β-phase Si3N4 (0001) surface with areal densities of 6.0 NH2/nm² and 6.0 NH/nm², band of the N-C stretch of CH2 bonded to C and N (mixed with the C-C stretch of CH3 bonded to C; rock of CH3 bonded to C; the lower in wavenumber of 2 such; one mode per cell) at the reacting site after the step N-H* + Hf(NEtMe)4 → N-Hf(NEtMe)3* + HNEtMe, 1.5 nm² cell; rev-vdW-DF2 (remark: not checked against measurements; the product may have lower forms); I_IR per cell (E ⊥ surface) 0.5 km/mol